DFT results

r2SCAN meta-GGA gives a neutral carbon-site vacancy (V_C) in Hf3GaC (hafnium gallium carbide) (Cmcm) (30-atom cell, μi = μi(pure element)) a defect formation energy of 3.10 eV.